DFT results

An ordered monolayer of the amine C8H19N (R-NH2 → RNH2*, R = octyl) on bare Co(0001) (5.44 molecules per nm², 2 per cell) was studied in r²SCAN+rVV10 on rev-vdW-DF2 geometries (remark: not checked against measurements; uncertain by about 0.2 μB), where its adsorbate-induced shift in the spin moment of the FM slab equals -0.1 μB per molecule.